{"formula": "trigonal Fe3Al2Ga", "sg": "P-3m1", "xc": "DFT (PBEsol)", "magnetic moment [μ_B/atom]": 0.34}
{"formula": "gray As", "sg": "R-3m", "case": "+4.5% uniaxial strain along [11-20]", "xc": "DFT (LDA)", "strain-induced change in total energy [meV per atom]": 14.68, "uniaxial stress (tension positive) [GPa]": 5.019}
{"formula": "CdGe5O6", "case": "two-dimensional structure", "xc": "r2SCAN+rVV10", "remark": "doubtful", "E_vac − E_VBM [eV]": 5.02}
{"formula": "orthorhombic InGaS3", "sg": "Cmc21", "case": "+1% uniaxial strain along [001]", "xc": "rev-vdW-DF2", "hole eff. mass (directional harmonic avg.) [m₀]": 0.768, "strain-induced change in total energy [meV per atom]": 0.655, "uniaxial stress (tension positive) [GPa]": 1.051}
{"formula": "VGeO4", "sg": "Pmmn", "xc": "hybrid DFT (HSE06)", "magnetic moment [μ_B/atom]": 0.17}
{"formula": "RbLiGeF6", "sg": "P312", "xc": "RPA@r2SCAN", "formation energy per atom [eV per atom]": -2.91}
{"formula": "L10 TiRh", "case": "+3% uniaxial strain along [001], other dimensions held", "xc": "DFT (r2SCAN)", "remark": "doubtful: the average over energy may be far from the value at the Fermi level itself, and can even change the other way", "density of states N(E) averaged over approximately EF ± 0.2 eV [states/eV per atom]": 1.158}
{"formula": "tetragonal Hf2CoRh", "sg": "P4/mmm", "xc": "DFT (LDA)", "density of states N(E) averaged over approximately EF ± 0.2 eV [states/eV per atom]": 0.930, "avg. Fermi velocity vF [10⁵ m/s]": 4.107}